Calculated properties

r²SCAN predicts that MoRh6Ga in P4/mmm has a reflectance trough wavelength of 720 nm and a reflectivity at the dip of 67 %.